First-principles data

r2SCAN meta-GGA predicts that orthorhombic YLaO3 has a highest polar longitudinal frequency of 612 cm-1. r2SCAN+U and HSE06 predicts that AlCrO3 (R-3) has a highest polar longitudinal frequency of 824 cm-1. r2SCAN+U and HSE06 gives CoLa4LiO8 (Cmmm) a highest polar longitudinal frequency of 724 cm-1. r2SCAN+U and HSE06 predicts that Sr2NiSe2O6Cl2 (P21/c) has a highest polar longitudinal frequency of 854 cm-1.